First-principles data

HfNbGaC in Pm, on the lattice of TaNbGaC by MVS => mean density of states in a window of roughly ±0.2 eV centred on EF 0.351 states/eV per atom
LaPdPtGe2 (lanthanum palladium platinum germanide) in C2 by MACE-MPA-0 (machine-learned potential) (remark: doubtful: it relaxed to a cell whose proportions differ from the given one's by over 8%) => Voigt–Reuss–Hill shear modulus 29.63 GPa, isotropic Young's modulus in the Voigt–Reuss–Hill (VRH) scheme 80.57 GPa, maximum zone-centre vibrational frequency of the computational cell 191.3 cm⁻¹, energy relative to the ordered I-4m2 structure 4.061 meV/atom, νH 0.360, longitudinal sound velocity vl (polycrystalline) 3.701 km/s
intermetallic AuPd3 in Cmmm, P = 4.5 GPa by hybrid DFT (HSE06) => mean density of states in a window of roughly ±0.2 eV centred on EF 1.039 states/eV per atom, ⟨vF⟩ 3.445 10⁵ m/s
Cs4TiO4 (cesium titanium oxide) in C2/m by MACE-MPA-0 (machine-learned potential) (remark: doubtful: it relaxed to a cell whose proportions differ from the given one's by over 8%) => E_form -1.76 eV per atom